First-principles data

Compound; Case; Method; Remark; Ionization potential [eV]
SnS₂; two-dimensional (2D) nanosheet; PBE; -; 6.81
Hg₂ClBr₃; two-dimensional (2D) nanosheet; r2SCAN; -; 7.65
ZrPtS₂Se₂; two-dimensional (2D) nanosheet, biaxial strain ε∥ = +3.2%; PBE; doubtful; 6.05
InGaTe₂; two-dimensional (2D) nanosheet; PBE; doubtful; 5.33